Calculated properties

At the GGA-PBEsol level, Mn at the Σ5 symmetric tilt GB in bcc Mo with boundary plane (310) and tilt axis [001] (substitutional at Mo site, 1.27 solute atoms/nm²) (remark: the functionals differ on the solute's moment) shows a moment on the Mn solute atom of 2.14 μ_B. According to GGA-PBEsol, Mn substituting for Ni at the Σ3 (112)[1-10] symmetric tilt grain boundary in CsCl-type NiAl (GB solute coverage = 2.49 atoms nm⁻²) has a moment on the Mn solute atom of 2.32 μ_B. According to DFT-LDA, Mn impurity at the hcp Ru (10-13)[1-210] symmetric tilt GB (substitutional at Ru site, 1.5 solute atoms/nm²) has a moment on the Mn solute atom of 1.94 μ_B. According to DFT-LDA, Mn in fcc Cu (at the Σ3 (111)[1-10] coherent twin STGB) (substitutional at Cu site, 3.01 solute atoms/nm²) (remark: the solute's site lies off the boundary plane) has a moment on the Mn solute atom of 3.35 μ_B. According to GGA-PBEsol, Mn in fcc Rh (at the Σ3 (111)[1-10] coherent twin STGB) (substitutional at Rh site, 1.33 solute atoms/nm²) has a moment on the Mn solute atom of 2.89 μ_B.